DFT results

compound, case, method, remark, result
cyclo[CH₂CH₂CH₂CH₂CH₂CH₂]_ads → cyclo[CH₂CH₂CH₂CH₂CH₂CH]_ads + H_ads at the rhodium (100) surface, -, optB88-vdW//rev-vdW-DF2, the same calculation in rev-vdW-DF2 missed its lab check, reaction barrier measured from the adsorbed reactant 0.55 eV; transition-state energy referenced to the vapor-phase reactant -0.29 eV
"H transfer from adsorbed HCOOH to the surface, leaving adsorbed COOH, on Ir(211) already bearing 1.6 MeCp ligands per square nanometer", simulation cell of 1.82 nm² in the surface plane, r2SCAN+rVV10//rev-vdW-DF2, the same calculation in rev-vdW-DF2 missed its lab check on clean surfaces' barriers, "reaction barrier measured from the adsorbed reactant 0.09 eV; reverse barrier height, E_b,rev, from products at infinite separation on the surface 1.29 eV"